germanium-doped wurtzite Zn0.67Mg0.33O (4.17% of the cation sites) with 4.17% compensating cation vacancies, cell and ions relaxed to zero stress, single Zn28Mg16Ge2O48 SQS cell | PBEsol (remark: not checked against measurements) | clamped static relative permittivity perpendicular to the c axis: 8.20 | ε33^S (static): 9.58
a free-standing (100) film of 4 cation layers cut from polar orthorhombic (Pca21) Hf0.5Zr0.5O2, polar axis c, Hf and Zr in alternate planes, with 2 H2O taken up on each face per 26 Å² cell | r2SCAN+rVV10 (remark: not checked against measurements) | mean metal–H2O distance for H2O bonded to 1 metal atom at the positive polar face: 2.31 Å | mean q_Bader of H2O bound to 1 cation (P+ surface): 0.02 e
amorphous indium gallium zinc oxide with an atomic ratio of In:Ga:Zn = 2:1:3, O atom (bonded to 2 In and 1 Ga; 2.94 Å from the defect) at an O vacancy holding one H (charge -1; as H on metal; the missing O was bonded to 3 In and 1 Zn; nearest metals In at 2.0 Å, Zn at 2.4 Å, In at 2.4 Å, In at 2.5 Å and Zn at 2.9 Å) | r2SCAN (remark: such values missed their lab check; a learned potential made the glass; metals trap two of the electrons, and in HSE06 such forms are almost never as stable as charge +1; includes a lasting rearrangement of the glass) | electric quadrupole coupling constant C_Q of the O-17 nucleus: 5.26 MHz | quadrupolar asymmetry: 0.66
surface reaction Si3H8* → SiH3SiH2SiH2* + H* on CsCl-type RuSi (110), Ru/Si-terminated, carrying 14.4 Si per nm² beforehand, in-plane cell area 0.97 nm² | rev-vdW-DF2 (remark: not checked against measurements; the surface itself rearranges) | reaction energy with each species adsorbed separately: -0.44 eV
Ir(acac)3* ⟶ Ir(CH3C(O)CC(CH3)O)(acac)2* + H* over Ir(111) at a precoverage of 3.7 NH nm⁻², 1.61 nm² cell, acac: acetylacetonate | rev-vdW-DF2 (remark: the layer has a lower arrangement that the search missed; the layer rearranges into a higher form than its reference, and a lower one may exist; the search may have missed a lower arrangement of the layer) | ZPE correction to the forward barrier: -0.15 eV
reaction TiBr* → Ti* + Br* on Al-terminated Al3Ti(110) precovered with 5.7 Al(CH3) per nm², in-plane cell area 1.4 nm² | RPBE//rev-vdW-DF2 (remark: this method puts whole depositions too far uphill; the layer rearranges into a lower form than its reference; an adsorbed state may be short-lived; the layer has a lower arrangement that the search missed; the search may have missed a lower arrangement of the layer) | reaction energy with each species adsorbed separately: 0.49 eV
the reactant complex of the gas-phase protolysis Ti(CH3CH(CH3)O)4 + HCl → Ti(CH3CH(CH3)O)3Cl + CH3CH(CH3)OH, singlet | ωB97M-V//ωB97X-D3(BJ) (remark: not checked against measurements) | H − H(separated reactants) at 298 K: -35.1 kJ/mol
bare, unpassivated (100) TiN, N atom (in C4H13N2Si; bonded to 2 C and Si) of the adsorbed product of the step SiH(NMe2)3 → SiH(NMe2)2* + NMe2*, at a coverage of 0.86/nm² | r2SCAN ΔSCF on r2SCAN+rVV10 geometries (remark: its lab check passed, but had no case like this; the program warned about the relaxation's electronic state; the product may have lower forms; the hole is probably overscreened in this small cell) | N 1s binding energy (referenced to the Fermi level, calibrated to one measured line): 399.05 eV | ΔBE(N 1s) vs. the substrate peak: 1.83 eV | relaxation contribution to the N 1s chemical shift with respect to the substrate peak: 1.97 eV
an O vacancy with added F near the interface of monoclinic HfO2(001) on amorphous SiO2, 6.2 Å into the amorphous SiO2 from interface 1 | HSE06 (remark: one site in one model; this method missed its lab check) | Fermi level above the monoclinic HfO2 VBM at which charge states +1 and -1 have equal formation energy: 4.44 eV
amorphous ZnSnO3, reaction Sn-O + H2O → Sn-OH + H-O of one molecule with one Sn-O bond, at one 2.15 Å bond picked for a low transition state, with the attacked Sn bonded to 6 O, and the leaving O to 2 Sn and 1 Zn at angles of 102° and 103° to the bond | PBE0-D3(BJ) on r2SCAN+rVV10 geometries (remark: not checked against measurements; a learned potential made the glass; other bonds change too; the search is unsure in glasses with a metal) | energy of the unreacted molecule adjacent to the bond vs. the isolated molecule and guest-free glass: -0.46 eV
reaction MoH2(EtCp)2* → MoH2(cyclo[C(CH2CH2)CHCHCHCH])(EtCp)* + H* on Mo(110) precovered with 1.7 (EtCp) per nm², in-plane cell area 1.75 nm² | RPBE//rev-vdW-DF2 | transition-state level on the energy profile, with the gas-phase reactant as zero: 1.23 eV | TS energy shift, covered minus clean surface, gas-referenced: 2.39 eV
β-Si3N4, N-site O adjacent to a vacant N site, 3-fold Si-coordinated N site (mean distance 1.73 Å) and 3-fold Si-coordinated N site (mean distance 1.74 Å), total magnetic moment 0 μB for q = +2 and 1 μB for q = +1, metastable configuration for q = +2 | HISS (remark: one charge is never the lowest (negative U); the pair isn't bound at some charges; from an extrapolated curve; such barriers missed their lab check, and real ones can be far lower) | classical electron capture barrier at charge +2 from the configuration coordinate diagram: 1.94 eV
W monomer on Cu(111) with a quarter of the first-layer atoms replaced by Sn | transition-state theory on PBEsol with r2SCAN+rVV10's prefactor (remark: not checked against measurements; the adatom is metastable, as it's lower once it enters or rearranges the surface; functionals disagree on its spin; the added element's arrangement is assumed) | k_hop per path along the easiest direction (T = 25 °C): 61 s⁻¹ | k_hop per path along the easiest direction (T = 100 °C): 8200 s⁻¹ | k_hop per path along the easiest direction (T = 250 °C): 2.2e+06 s⁻¹ | k_hop per path along the easiest direction (T = 400 °C): 4.8e+07 s⁻¹
cubic Au (Fm-3m, no. 225), Bi impurity | optB86b-vdW on r2SCAN geometries (remark: the same calculation in r2SCAN missed its lab check on differences between solutes) | equilibrium vacancy-mechanism diffusion activation energy Q, measured from its lowest-energy site: 0.93 eV
rutile-type TiO2 with 1 V on the Ti sublattice and 1 N on the O sublattice per 16-formula-unit cell, lowest-energy arrangement identified, zero stress, space group Cm (No. 8), axes of the ideal rutile cell with a ≤ b | PBEsol (remark: not checked against measurements; the cell is polar, so this may be a frozen ferroelectric's response; undoped rutile TiO2 comes out much too soft; includes local shifts around the defects) | ionic polarisation (point-charge model, formal valences): 17.6 μC/cm2
α-Ge, Li in an interstitial position, at the measured lattice, charge +1, Td symmetry, local vibrational mode: the only one, 3-fold degenerate | r2SCAN | Δω_harm (⁷Li → ⁶Li at the defect): 24.6 cm-1